ordered W0.375Mo0.625N (C2/m, monoclinic), [001] axis strained uniaxially by -2% by PET-OMat-S (machine-learned potential) -> energy relative to the unstrained cell 5.506 meV/atom, uniaxial stress, positive in tension -9.089 GPa
CoF2 (P4_2/mnm, tetragonal), (001)-plane biaxial strain: -2.4% by PET-OMat-S (machine-learned potential) -> energy relative to the unstrained cell 6.111 meV/atom, mean in-plane stress, positive in tension -3.461 GPa
ordered Ba0.5Sr0.5TiO3 (R3m, rhombohedral), (0001)-plane biaxial strain: -0.75% by PBEsol -> energy relative to the unstrained cell 1.670 meV/atom, mean in-plane stress, positive in tension -2.688 GPa
cubic CsO4Cl, (111)-plane biaxial strain: +2.4% by revPBE -> energy relative to the unstrained cell 1.114 meV/atom, mean in-plane stress, positive in tension 0.300 GPa